Calculated properties

Within PBEsol ΔSCF on r2SCAN+rVV10 geometries, a Hf atom (in C9H24HfN3; bonded to 3 N, and to 3 O of the surface) of the adsorbed product of the step Hf(NEtMe)4 → Hf(NEtMe)3* + NEtMe* on HfO₂(1̄11) (monoclinic, clean surface) (adsorbate coverage of 0.76 per nm²) (remark: its lab check passed, but had no case like this; the product may have lower forms; less sure for a transition metal in a compound) is found to have a core-level Hf 4f7/2 binding-energy shift (relative to the substrate's own line) of -0.38 eV.